Calculated properties

zirconium palladium silicide Zr2PdSi2 [Immm] by LDA -> formation energy per atom -1.02 eV/atom
tin germanide SnGe2 [Imm2] by optB88-vdW -> formation energy per atom 0.03 eV/atom
Cs2Li2SnO4 [C2/m] by PBEsol -> formation energy per atom -1.68 eV/atom
zirconium hafnium boride ZrHf2B6 [P6/mmm] by WC -> formation energy per atom -1.07 eV/atom
RbKTl2Au4Te4 [C2/m] by PBEsol -> formation energy per atom -0.38 eV/atom
stannite Cu2CoGeSe4 by r2SCAN (remark: doubtful: it includes the strain energy of another functional's geometry) -> formation energy per atom -0.30 eV/atom
Pd3FeAg2 [P4/mmm] by MS-B86bl -> formation energy per atom -0.09 eV/atom
GaGe2Sb [I-42d] by N12 -> formation energy per atom 0.03 eV/atom
ordered Hf0.5Ti0.5S3 [Pm] by r2SCAN+D3(BJ) -> formation energy per atom -1.36 eV/atom
CdSn4SeTe4 [I4mm] by PET-OMAD-S (machine-learned potential) -> formation energy per atom -0.31 eV/atom
strontium magnesium oxide SrMgO2 [P4/nmm] by HSE06 -> formation energy per atom -2.72 eV/atom
TiPd2Zn3 intermetallic [P4mm] by mBEEF (remark: doubtful: it includes the strain energy of another functional's geometry) -> formation energy per atom -0.45 eV/atom
indium gallium phosphide InGa2P3 [Imm2] by AM05 -> formation energy per atom -0.32 eV/atom
LiCa4B3N6 [Im-3m] by HSE06 -> formation energy per atom -1.18 eV/atom
Li2MgTiSe4 [I-4] by LDA -> formation energy per atom -1.12 eV/atom
Rh5Pt intermetallic [Cmmm] by SevenNet-0 (machine-learned potential) -> formation energy per atom -0.01 eV/atom
sodium lutetium bromide Na3LuBr6 [R3] by PBEsol -> formation energy per atom -1.79 eV/atom
In2GaAlAsSb3 [Cm] by PBEsol+D3(BJ) (remark: doubtful: it includes the strain energy of another functional's geometry) -> formation energy per atom -0.05 eV/atom
barium strontium zirconium oxide Ba2Sr4ZrO8 [I4/mmm] by r2SCAN+D3(BJ) -> formation energy per atom -3.12 eV/atom
lithium zinc gallium oxide LiZn2GaO4 [I-42m] by r2SCAN -> formation energy per atom -1.91 eV/atom
Ba2HgCu intermetallic [R3m] by MACE-MPA-0 (machine-learned potential) -> formation energy per atom -0.22 eV/atom
lithium indium ditelluride [P-3m1] by HSE06 -> formation energy per atom -0.64 eV/atom
lithium barium calcium arsenide Li2BaCaAs2 [P-3m1] by HSE06 -> formation energy per atom -1.15 eV/atom
RbPBr6 [C2/m] by LDA (remark: doubtful: it relaxed to a cell whose proportions differ from the given one's by over 8%) -> formation energy per atom -0.93 eV/atom